First-principles data

formula	space group	case	experiment	theory	remark	work function φ [eV]
Co (11-24) surface	P63/mmc	vicinal to (0001), no surface reconstruction	Co (phase not stated): work function 5 eV (typical literature value)	GGA-PBEsol	not checked against measurements	4.4